crystal  symmetry  system  method  result
Ge₂O₆TaTi  P4/mmm, #123  -  MACE-MPA-0 (machine-learned potential)  formation enthalpy -2.12 eV/atom
Ge2As2Te5  P-3m1  +1.6% biaxial strain in the (0001) plane  LDA  E_strain 3.732 meV per atom; direction-averaged in-plane stress σ_ip (positive for tension) 1.522 GPa